Calculated properties

[DFT (r2SCAN)] TiMoN (No. 109), +2% uniaxial strain along [110]: mean transverse strain = -0.670 %
[DFT (r2SCAN)] alpha-YC2, -1% uniaxial strain along [110]: mean transverse strain = 0.144 %
[hybrid DFT (HSE06)] ordered PbS0.25Te0.75 (No. 123), -1% uniaxial strain along [001]: mean transverse strain = 0.057 %
[DFT (r2SCAN)] LiYbCd (No. 187), -3% uniaxial strain along [11-20]: mean transverse strain = 1.084 %
[DFT (PBEsol)] NaSn2As2 (R-3m), +0.75% uniaxial strain along [1-100]: mean transverse strain = -0.242 %
[DFT (r2SCAN)] WC-type RuB, -1.6% uniaxial strain along [11-20]: mean transverse strain = 0.359 %
[DFT (PBEsol)] Ni2CuSe6 (C2/m), +1% uniaxial strain along [010] (remark: doubtful: the k-mesh, or the interpolation on it, may be too coarse): mean transverse strain = -0.456 %
[hybrid DFT (HSE06)] Ba2TlNbO6 (R-3), -0.8% uniaxial strain along [0001]: mean transverse strain = 0.225 %
[DFT (PBEsol)] Np2Te5 (No. 137), +1.5% uniaxial strain along [110]: mean transverse strain = -0.544 %
[DFT (r2SCAN)] Ti5TaSb2 (No. 115), -1% uniaxial strain along [001]: mean transverse strain = 0.275 %
[DFT (r2SCAN)] Pb3Sn3S4Se2 (P3m1), -1% uniaxial strain along [11-20] (remark: doubtful: the cells may differ in a second way, such as a distortion that only some of them made, so their differences needn't come from the stated change): mean transverse strain = 0.758 %
[DFT (r2SCAN)] Sr6IrO (No. 162), -0.8% uniaxial strain along [0001]: mean transverse strain = 0.130 %
[DFT (r2SCAN)] Ti2AlC MAX phase (No. 194), -3% uniaxial strain along [1-100]: mean transverse strain = 0.529 %
[DFT (r2SCAN)] Rh5Pt4 (No. 139), +1.5% uniaxial strain along [110]: mean transverse strain = -0.501 %
[DFT (r2SCAN)] SnC (P63mc), -1.6% uniaxial strain along [11-20]: mean transverse strain = 0.323 %
[DFT (PBEsol)] Ti2Co (No. 139), -1.2% uniaxial strain along [110]: mean transverse strain = 0.405 %